DFT results

Task: estimate the ωB97X-D3(BJ) result for gaseous ZrCl3(NiPr2)⁻ (doublet, anion of: trichloro(diisopropylamido)zirconium).
Answer: stockholder spin population of the NiPr2 ligand 0.07